r²SCAN gives Ca2Ir2Ga3 (space group C2/m) a L* (CIELAB colour) of 75, a CIE 1976 a* coordinate of 4, a yellowness (b*) of 8 and a C* of 9.

r²SCAN predicts that tetragonal AuPdY₂ (space group P4/mmm) has an yttrium 4d occupation number per atom of 2.0, a barycentre of the filled part of the Y 4d band referenced to the Fermi energy of -2.46 eV, a palladium 4d occupation number per atom of 9.3, a barycentre of the filled part of the Pd 4d band referenced to the Fermi energy of -3.29 eV, a gold 5d occupation number per atom of 9.6 and a barycentre of the filled part of the Au 5d band referenced to the Fermi energy of -5.20 eV.

r²SCAN gives monoclinic Cu₅Pt₆Sc (space group P2/m) an average QTAIM charge of Sc of 1.67 e, an average QTAIM charge of Pt of -0.57 e and an average QTAIM charge of Cu of 0.35 e.

r²SCAN gives cubic Bi₁₂O₂₀As (space group I23) an EFG tensor eigenvalue V_zz for Bi of -57.8 ×10²¹ V/m², a bismuth electric field gradient (EFG) asymmetry parameter of 0.27, a magnitude of C_Q(Bi) of 589 MHz, a highest nuclear quadrupole resonance frequency of bismuth of 97.6 MHz and an EFG tensor eigenvalue V_zz for As of 0.00 ×10²¹ V/m².